DFT results

Q: What does r2SCAN+rVV10 give for Bi4Te5S in R-3m, rhombohedral?
A: The density ρ is 7.44 g cm⁻³, the formation energy ΔEcp relative to the most competing phases is 3 meV/atom and the cohesive energy is 2.85 eV atom⁻¹.

Q: What does r2SCAN give for Mg2FeAlPO3 in P4/nmm, tetragonal?
A: The density ρ is 3.91 g cm⁻³, the formation energy ΔEcp relative to the most competing phases is 269 meV/atom, the cohesive energy is 5.01 eV atom⁻¹ and the electronic density of states at the Fermi level N(EF) is 0.01 per eV per atom.

Task: estimate the r2SCAN result for monoclinic sodium manganese(III) oxide.
Answer: density ρ 4.25 g cm⁻³, formation energy ΔEcp relative to the most competing phases -59 meV/atom and cohesive energy 4.57 eV atom⁻¹
When NaMnO2 (β, Pmmn) is measured, the density is 4.2 g/cm³.

Q: What does PBEsol give for hafnium palladium antimonide (Hf2PdSb3) in P-4m2, tetragonal?
A: The density ρ is 10.67 g cm⁻³, the formation energy ΔEcp relative to the most competing phases is 69 meV/atom and the electronic density of states at the Fermi level N(EF) is 0.50 per eV per atom.

Q: What does r2SCAN give for yttrium selenide (Y2Se) in Cmcm, orthorhombic?
A: The density ρ is 5.09 g cm⁻³, the formation energy ΔEcp relative to the most competing phases is 17 meV/atom, the cohesive energy is 4.92 eV atom⁻¹ and the electronic density of states at the Fermi level N(EF) is 0.68 per eV per atom.

Q: What does r2SCAN give for ZrNiIn in Pmma?
A: The density ρ is 8.22 g cm⁻³, the formation energy ΔEcp relative to the most competing phases is -11 meV/atom, the cohesive energy is 4.73 eV atom⁻¹ and the electronic density of states at the Fermi level N(EF) is 0.37 per eV per atom.

Task: estimate the r2SCAN+rVV10 result for neodymium tantalum oxide (NdTa3O9) in P2_1/m, monoclinic.
Answer: density ρ 8.33 g cm⁻³ and formation energy ΔEcp relative to the most competing phases -3 meV/atom

Q: What does r2SCAN+rVV10 give for the Th-Cu-Sn compound Th2Cu2Sn in Cmmm, orthorhombic?
A: The density ρ is 10.42 g cm⁻³, the formation energy ΔEcp relative to the most competing phases is 1 meV/atom, the cohesive energy is 5.28 eV atom⁻¹ and the electronic density of states at the Fermi level N(EF) is 0.77 per eV per atom.

Q: What does r2SCAN give for HfZr2C2 in C2/c?
A: The density ρ is 8.26 g cm⁻³, the formation energy ΔEcp relative to the most competing phases is 54 meV/atom, the cohesive energy is 7.44 eV atom⁻¹ and the electronic density of states at the Fermi level N(EF) is 0.45 per eV per atom.

Q: What does r2SCAN give for In2GeTe in I-42d?
A: The density ρ is 5.45 g cm⁻³, the formation energy ΔEcp relative to the most competing phases is -9 meV/atom and the cohesive energy is 2.99 eV atom⁻¹.

Task: estimate the r2SCAN result for the Dy-Ni-Cd compound Dy2Ni2Cd3 in Cmmm, orthorhombic.
Answer: density ρ 9.09 g cm⁻³, formation energy ΔEcp relative to the most competing phases 14 meV/atom and electronic density of states at the Fermi level N(EF) 0.51 per eV per atom

Task: estimate the r2SCAN result for Ba4Pd5PtP6 in Immm.
Answer: density ρ 7.33 g cm⁻³, formation energy ΔEcp relative to the most competing phases 66 meV/atom, cohesive energy 4.36 eV atom⁻¹ and electronic density of states at the Fermi level N(EF) 0.31 per eV per atom

Task: estimate the r2SCAN+U result for Li2Mn3P9O28 in P-1, triclinic.
Answer: density ρ 3.15 g cm⁻³ and formation energy ΔEcp relative to the most competing phases 29 meV/atom

Q: What does r2SCAN give for Zn2SiO5 in Imm2, orthorhombic?
A: The density ρ is 3.65 g cm⁻³, the formation energy ΔEcp relative to the most competing phases is 115 meV/atom and the cohesive energy is 4.60 eV atom⁻¹.

Task: estimate the r2SCAN result for calcium rhodium iridium oxide (Ca2RhIrO6) in C2/m, monoclinic.
Answer: density ρ 6.98 g cm⁻³ and cohesive energy 5.30 eV atom⁻¹

Q: What does r2SCAN give for zinc indium sulfide (Zn5In2S8) in P2, monoclinic?
A: The density ρ is 4.14 g cm⁻³, the formation energy ΔEcp relative to the most competing phases is 24 meV/atom and the cohesive energy is 3.27 eV atom⁻¹.

Task: estimate the r2SCAN+rVV10 result for Na3PO4 in Pmn21.
Answer: density ρ 2.54 g cm⁻³, formation energy ΔEcp relative to the most competing phases 22 meV/atom and cohesive energy 4.68 eV atom⁻¹
Experimentally, Na3PO4 (P-421c) has a cohesive energy of 3550.7 kJ/mol (298 K).

Task: estimate the r2SCAN result for scandium nickel silicide (Sc3Ni2Si3) in Cmcm, orthorhombic.
Answer: density ρ 4.47 g cm⁻³, formation energy ΔEcp relative to the most competing phases -3 meV/atom, cohesive energy 5.33 eV atom⁻¹ and electronic density of states at the Fermi level N(EF) 0.31 per eV per atom

Task: estimate the r2SCAN result for the Co-Pd compound CoPd5 in Cmmm, orthorhombic.
Answer: density ρ 11.29 g cm⁻³, cohesive energy 4.22 eV atom⁻¹ and electronic density of states at the Fermi level N(EF) 0.79 per eV per atom

Task: estimate the r2SCAN result for the Fe-Sn compound Fe3Sn4 in C2/m, monoclinic.
Answer: density ρ 8.00 g cm⁻³, formation energy ΔEcp relative to the most competing phases 117 meV/atom, cohesive energy 3.75 eV atom⁻¹ and electronic density of states at the Fermi level N(EF) 0.48 per eV per atom

Task: estimate the r2SCAN result for the Sc-Pt-Ga compound Sc4Pt3Ga in R-3m, rhombohedral.
Answer: density ρ 9.62 g cm⁻³, formation energy ΔEcp relative to the most competing phases 28 meV/atom, cohesive energy 5.65 eV atom⁻¹ and electronic density of states at the Fermi level N(EF) 0.52 per eV per atom

Task: estimate the r2SCAN result for RuSi4P4 in P1, triclinic.
Answer: density ρ 3.70 g cm⁻³, formation energy ΔEcp relative to the most competing phases -75 meV/atom and cohesive energy 4.69 eV atom⁻¹

Q: What does r2SCAN give for NbRhSb in F-43m?
A: The density ρ is 8.89 g cm⁻³, the formation energy ΔEcp relative to the most competing phases is 160 meV/atom, the cohesive energy is 5.25 eV atom⁻¹ and the electronic density of states at the Fermi level N(EF) is 0.63 per eV per atom.

Task: estimate the r2SCAN+rVV10 result for Li2In2SiS6 in Cc, monoclinic.
Answer: density ρ 3.21 g cm⁻³, formation energy ΔEcp relative to the most competing phases -16 meV/atom and cohesive energy 3.93 eV atom⁻¹
Experimentally, it has a density of 3.203 g/cm³ (monoclinic, from X-ray cell).

Task: estimate the r2SCAN result for actinium boride (AcB6) in Pm-3m, cubic.
Answer: density ρ 6.53 g cm⁻³, formation energy ΔEcp relative to the most competing phases -264 meV/atom, cohesive energy 6.42 eV atom⁻¹ and electronic density of states at the Fermi level N(EF) 0.10 per eV per atom

Q: What does r2SCAN+rVV10 give for nickel tin antimonide (Ni6Sn2Sb) in I4mm, tetragonal?
A: The density ρ is 9.03 g cm⁻³, the formation energy ΔEcp relative to the most competing phases is 115 meV/atom, the cohesive energy is 4.44 eV atom⁻¹ and the electronic density of states at the Fermi level N(EF) is 0.51 per eV per atom.

Q: What does r2SCAN give for Pb2ZrTiO6 in P4mm?
A: The density ρ is 7.82 g cm⁻³, the formation energy ΔEcp relative to the most competing phases is 21 meV/atom and the cohesive energy is 5.93 eV atom⁻¹.

Task: estimate the r2SCAN+rVV10 result for BiTeI (bismuth tellurium iodide) in P3m1, trigonal.
Answer: density ρ 6.68 g cm⁻³, formation energy ΔEcp relative to the most competing phases -31 meV/atom and cohesive energy 2.58 eV atom⁻¹
When it is measured, the density is 6.91 g/cm³ (experimental density).

Task: estimate the r2SCAN result for In3Sb5O12 in I-43m.
Answer: density ρ 6.42 g cm⁻³, formation energy ΔEcp relative to the most competing phases 6 meV/atom and cohesive energy 4.27 eV atom⁻¹

Task: estimate the r2SCAN result for pyrite-type GeN2 in Pa-3.
Answer: density ρ 6.49 g cm⁻³, formation energy ΔEcp relative to the most competing phases 315 meV/atom and cohesive energy 4.27 eV atom⁻¹

Task: estimate the r2SCAN result for the Pr-Sn compound Pr5Sn3 in I4/mcm, tetragonal.
Answer: density ρ 6.89 g cm⁻³, formation energy ΔEcp relative to the most competing phases -24 meV/atom and electronic density of states at the Fermi level N(EF) 0.78 per eV per atom

Task: estimate the r2SCAN+rVV10 result for Ga7Te10 in R32.
Answer: density ρ 5.48 g cm⁻³, formation energy ΔEcp relative to the most competing phases -2 meV/atom and cohesive energy 3.11 eV atom⁻¹